compound	case	method	remark	A(¹¹B) principal value (smallest in magnitude) [MHz]	intermediate-magnitude principal value of the ¹¹B hyperfine tensor [MHz]	¹¹B hyperfine tensor eigenvalue of largest magnitude [MHz]	core-polarization correction to the ¹¹B Fermi-contact hyperfine coupling [MHz]
hexagonal BN	boron-on-nitrogen antisite defect (B(N)), at the measured lattice, charge +1, spin 1/2, about C1 symmetry, nucleus: B with 3 N at 1.44 to 1.47 Å, 4.14 Å from the atom with the most spin	hybrid DFT (HSE06)	the state is in doubt; in a test radical the isotropic part was over 25% off the all-electron value	6.41	6.86	11.1	-0.97
2H-AlN	boron-scandium pair (B(Al)–Sc(Al)), charge -1, spin 1/2, about C1 symmetry, nucleus: B with 4 N at 1.55 to 1.72 Å, part of the defect, 3.14 Å from the atom with the most spin	hybrid DFT (HSE06)	in a test radical the isotropic part was over 25% off the all-electron value	58.1	58.2	65.7	-1.19